Simulation summary

r2SCAN-D4//ωB97X-D3(BJ) predicts that the gas-phase dissociative electron attachment e⁻ + RuH(iPr-amd)(CO)2 → RuH(iPr-amd)(CO)⁻ + CO (iPr-amd: N,N'-diisopropylacetamidinato) (remark: not checked against measurements) has a 0 K thermochemical threshold energy of 1.05 eV.